Crystal & System & Method & r2SCAN-BTE phonon thermal conductivity at 100 K, maximised over all directions [W/m·K] & Direction-averaged phonon thermal conductivity of the isotopically pure crystal at 100 K from the Boltzmann transport equation with r2SCAN [W/m·K] & 4-phonon to total scattering rate ratio for heat-carrying modes (phonon BTE, r2SCAN, 100 K) [%] & Λ50 at 100 K (phonon BTE, r2SCAN) [nm] & r2SCAN-BTE κl ∥ a at 100 K [W/m·K] & Lattice thermal conductivity along the b axis at 100 K (BTE, r2SCAN) [W/m·K] \\
\hline
delafossite LuAgO₂ & temperature: 100 & DFT (r2SCAN) & 74.50 & 57.37 & 22.0 & 436.5 & 46.85 & 46.85 \\